DFT-r2SCAN predicts that a (10-11)-oriented ScTi2B6 surface (#166) has a surface formation energy of 3.41 J m⁻². anisotropic Eliashberg theory in r2SCAN gives Li3Nb7Pd2 (#123) (spin-orbit: if heavy) an anisotropic Migdal–Eliashberg critical temperature T_c (r²SCAN, SOC-corrected where applicable) of 6.8 K.